Computed values

GGA-PBEsol run on Mg4TiAg5 (space group P4/mmm) finished: enthalpy of formation = -0.17 eV atom⁻¹
AM05 run on Ni2AgAl5 (space group Imm2) (remark: doubtful: it includes the strain energy of another functional's geometry) finished: enthalpy of formation = -0.21 eV atom⁻¹
LDA run on Pt6Cu2Zn (space group Fmmm) finished: enthalpy of formation = -0.20 eV atom⁻¹
GGA-PBEsol run on Zr2WCo3AlGe2 (space group Pm) finished: enthalpy of formation = -0.42 eV atom⁻¹
PET-OMat-S (machine-learned potential) run on CaMg2CdTe3Se (space group Cmcm) finished: enthalpy of formation = -0.92 eV atom⁻¹
LDA run on C12H14Cl2N2O8 (space group P-1) (remark: doubtful: it includes the strain energy of another functional's geometry) finished: enthalpy of formation = -0.24 eV atom⁻¹
r²SCAN run on Cs2SnBrCl3I2 (space group Amm2) finished: enthalpy of formation = -1.54 eV atom⁻¹
HSE run on LuVNO (space group P4/mmm) finished: enthalpy of formation = -2.24 eV atom⁻¹
vdW-DF3-opt1 run on ordered Cs1.5Rb1.5Bi (space group P3m1) (remark: doubtful: it includes the strain energy of another functional's geometry) finished: enthalpy of formation = -0.43 eV atom⁻¹
MACE-MPA-0 (machine-learned potential) run on Ti6Co5Ni (space group Immm) finished: enthalpy of formation = -0.38 eV atom⁻¹
optB86b-vdW run on Sn4Ge7C5 (space group Pm) (remark: doubtful: it includes the strain energy of another functional's geometry) finished: enthalpy of formation = 0.53 eV atom⁻¹
GGA-PBEsol run on Tl3SbBr6 (space group Fm-3m) finished: enthalpy of formation = -0.75 eV atom⁻¹
MACE-MPA-0 (machine-learned potential) run on Co2PtPdNi4 (space group Pmm2) finished: enthalpy of formation = 0.01 eV atom⁻¹
r2SCAN+D3(BJ) run on NbZnI4 (space group C2/m) finished: enthalpy of formation = -0.61 eV atom⁻¹
HSE06+D3(BJ) run on Sc2S2Se (space group R3m) finished: enthalpy of formation = -2.13 eV atom⁻¹
r²SCAN run on L21 Ni2VAl finished: enthalpy of formation = -0.40 eV atom⁻¹